## beta-molybdenum digermanide in I4/mmm, Pb_{Mo}, 1/9 substitution
LDA results
density of states within about 0.4 eV of the Fermi level: 0.337 states/eV per atom

## La3Ag2Al7 in R-3m, neutral V_{La} (20-fold site), 48-atom supercell, elemental reference states
r²SCAN+D4 results
formation energy: 3.60 eV

## Ru2Co5 in R-3m, (0001) face, 14.2 Å thick film
r²SCAN+rVV10 results
work function: 5.44 eV

## Mg2Cd2Se3Te in C2, Sb_{Se} (site 2 of 2), 1/12 substitution
HSE06 results
calculated gap between filled and empty levels: 0.000 eV

## VMnAl2 in F-43m, (110) face, 8.3 Å thick film
r2SCAN results
remark: doubtful
largest spin moment on one atom: 3.383 μB

## CaCu4Zn4 in I4/m
PET-MAD-S 1.6 (machine-learned potential) results
lowest optical phonon at the zone centre (negative if imaginary): 60.88 cm⁻¹

## BaSrAu4, (100)-oriented film, film thickness ca. 7 Å, Miller–Bravais indices {11-20} in the hexagonal parent, Ni substitution at the outermost Au positions
r2SCAN results
magnetic moment: 0.30 μB per atom

## PtGe2 in P-1, neutral Pt-on-Ge antisite (site 1 of 2), 36-atom cell, Ge-rich
HSE06 results
remark: doubtful: it includes the strain energy of another functional's geometry
formation energy: 1.78 eV

## Sc4ZnN3 in P63/mmc
r²SCAN+rVV10 results
remark: doubtful: it includes the strain energy of another functional's geometry
formation energy: -1.74 eV per atom

## PbCd5Se6 in R3, S_{Se} (site 2 of 4), 1/24 substitution
r²SCAN+rVV10+SOC results
remark: doubtful: it includes the strain energy of another functional's geometry
substitution energy: -0.09 eV

## Ga4AlN2As3 in R3m, (11-20) surface, 5.5 Å film
HISS results
calculated band gap: 1.54 eV

## InGa5P3Sb3 in P1, neutral Sb_{Ga} (site 2 of 5), 24-atom supercell, elemental reference states
mBEEF results
remark: doubtful: it includes the strain energy of another functional's geometry
formation energy: 1.89 eV

## CsKUBr6 in F-43m
MS-PBEl results
magnetic moment: 0.22 μB per atom

## CsCaMnCl6 in C2, (100) face, 3.5 Å thick film
r2SCAN results
ionization energy: 7.22 eV

## Ca2IrCuN in P4/mmm, Sn_{Ir}, 1/6 substitution
optB88-vdW results
density of states within about 0.4 eV of the Fermi level: 0.348 states/eV per atom

## RuIr2NiAl4 in P4mm, (110) face, 6.3 Å thick film
BLYP results
density of states within about 0.2 eV of the Fermi level: 0.517 states/eV per atom

## ScZrCoSi2 in C2/m, (010) face, 7.7 Å thick film
HSEsol results
work function: 4.31 eV

## HfSSe in Cm, two-dimensional (2D) nanosheet, number of layers: 2
r²SCAN+D3(BJ) results
remark: doubtful
electron affinity: 5.05 eV

## YSi in Cmcm
r²SCAN+D3(BJ) results
volume: 21.5 Å³ per atom

## BaAgVTe3 in P21/m, (010) face, 8.5 Å thick film
HSE06 results
ionization energy: 4.97 eV

## Ta3W3SiGe2 in P-6
PET-OMat-S (machine-learned potential) results
bulk modulus: 224 GPa

## Mo8Ru in I4/mmm, (110) surface, 6.6 Å film
WC results
remark: doubtful: it includes the strain energy of another functional's geometry
surface energy: 3.21 J/m²

## Mn2Rh6B in Fm-3m, neutral B vacancy, 36-atom cell
PBEsol results
remark: doubtful
net spin moment of the cell: 25.75 μB

## AlIn3Se4 in Cm
rev-vdW-DF2 results
bulk modulus: 26 GPa